DFT results

1. Ca2Cu3O5 (space group Cmmm), (100) surface, 5.8 Å film: r2SCAN meta-GGA theoretical E_gap 0.0 eV